[r2SCAN meta-GGA] Pd5Sb (Cmmm, #65): formation enthalpy = -0.3 eV/atom
[r2SCAN meta-GGA] BaZn3Al3 (P21/m, #11): formation enthalpy = -0.2 eV/atom
[r2SCAN meta-GGA] Sc3Pt4In (R-3m): formation enthalpy = -1.2 eV/atom
[r2SCAN meta-GGA] Ta2CoRu5B2 (P4/mbm, #127): formation enthalpy = -0.4 eV/atom
[r2SCAN meta-GGA] Mg4MoPt15 (P4/mmm, #123): formation enthalpy = -0.6 eV/atom
[r2SCAN+U+rVV10] Rb6Mn3Cl14 (P3): formation enthalpy = -1.8 eV/atom
[r2SCAN meta-GGA] Y4Mg5Zr (P4/mmm): formation enthalpy = -0.1 eV/atom
[r2SCAN meta-GGA] Y2Cu12Al5 (R-3m, #166): formation enthalpy = -0.3 eV/atom
[r2SCAN+rVV10] Sr2CaCl6 (P42/mnm, #136): formation enthalpy = -2.8 eV/atom
[r2SCAN+rVV10] Ga2SbS4 (I4/m, #87): formation enthalpy = -0.6 eV/atom
[r2SCAN+rVV10] ScAlCl6 (C2): formation enthalpy = -2.2 eV/atom
[r2SCAN+rVV10] Tl3Ce2CrSe6 (C2/m, #12): formation enthalpy = -1.2 eV/atom
[r2SCAN meta-GGA] Co3ZnIn2 (P4/mmm, #123): formation enthalpy = 0.2 eV/atom
[r2SCAN meta-GGA] Sr3Mg11 (Immm, #71): formation enthalpy = 0.0 eV/atom
[r2SCAN+rVV10] C10H14B2Cl4N2O4Pt (P-1, #2): formation enthalpy = -0.6 eV/atom
[r2SCAN+rVV10] Rb2LiYCl6 (P21/c, #14): formation enthalpy = -2.5 eV/atom